Calculated properties

A Cl atom (bonded to 3 W of the surface; one of 2 alike) of the adsorbed product of the step MoCl4* → MoCl3* + Cl* (earlier: MoCl5 dissociates at its bond to Cl) on bare W(110) (coverage 0.88 per nm²) was studied in r²SCAN+rVV10 (remark: the product may have lower forms), where its shortest bond length Cl-W (to the surface) equals 2.49 Å, its longest bond length Cl-W (to the surface) equals 2.60 Å and its height above the adsorbate-free surface's top heavy atom equals 1.9 Å.